Calculated properties

DD-RSH-CAM predicts that the point defect Nb_Zn in cubic zinc sulfide has a distance from the Nb atom to its nearest neighbour, S (charge 0) of 2.41 Å and a displacement of the Nb atom from the lattice site (charge 0) of 0.29 Å.

HSE predicts that the point defect Nb_Ge in Ge₄Se₃S (space group P1̄) (chemically ordered alloy, 2i lattice site, coordination shell of 1 S and 2 Se with mean radius 2.53 Å) has a distance from the Nb atom to its nearest neighbour, S (charge +2) of 2.38 Å, a displacement of the Nb atom from the lattice site (charge +2) of 0.48 Å, a distance from the Nb atom to its nearest neighbour, S (charge +1) of 2.50 Å, a displacement of the Nb atom from the lattice site (charge +1) of 0.53 Å, a distance from the Nb atom to its nearest neighbour, S (charge 0) of 2.53 Å and a displacement of the Nb atom from the lattice site (charge 0) of 0.75 Å.